Calculated properties

HSE06@PBE run on orthorhombic BaH2 finished: computed energy band gap = 3.79 eV
PBE+D3(BJ) run on Zr2SeTe3 (P3m1), +4.5% shear strain between [11-20] and [0001] finished: computed energy band gap = 0.00 eV